When a neutral native silicon interstitial in Ba1 Cu2 Si1 in No. 59 (32-atom host supercell) is calculated with DFT (PBEsol), the DOS within ~0.4 eV of E_F is 0.474 states/eV per atom.
We ran DFT (PBEsol) on a neutral aluminum monovacancy (site 1 of 4) in Al2 As1 In1 N2 in No. 8 (36-atom host supercell) (remark: doubtful: a label or description may not fit the structure that was computed) and found that its DOS within ~0.4 eV of E_F is 0.098 states/eV per atom.
We ran N12 on Sc3Mn2IrSnGe2 in Amm2 and found that its volume is 16.6 A^3/atom.
When indium-site germanium (11-fold site) in Au7 In6 Sn2 in No. 146 (1/12 substitution) is calculated with vdW-DF3-opt2 (remark: doubtful: it includes the strain energy of another functional's geometry), the substitution energy E_sub is 0.31 eV.
We ran MACE-MPA-0 (machine-learned potential) on Au6 Ba1 Ge1 in No. 166 and found that its second-order elastic constant C44 is 4.28 GPa and its Hill-averaged Poisson ratio is 0.426.
When aluminum-site tin in Al1 Ru1 Zr1 in No. 157 (1/9 substitution) is calculated with PET-OMAD-S (machine-learned potential), the substitution energy E_sub is 0.15 eV.
We ran hybrid DFT (HSE06) on nickel-site iron in gamma-nickel orthosilicate (1/8 substitution) and found that its calculated widest band gap in the vicinity of the Fermi level is 3.035 eV, its calculated HOMO-LUMO gap is 3.035 eV, its M_tot per cell is 18 μB and its largest local magnetic moment (spin contribution) is 3.584 μB.
When C3 Ta2 Zr1 in No. 71 is calculated with DFT (r2SCAN), the unit-cell edge length a is 3.207 Å, the lattice parameter b is 4.547 Å and the c is 9.628 Å.